Within r2SCAN+rVV10 with HSE06 band edges, the hexagonal MoS₂(0001)/SnO(001) interface is found to have a VBM of MoS₂ relative to SnO of -1.01 eV and a CBM of MoS₂ relative to SnO of 0.19 eV.
Ti(0001) bonded to tetragonal zirconia-type ZrO₂(101) was studied in r2SCAN+rVV10, where its equilibrium interfacial distance d0 equals 1.19 Å.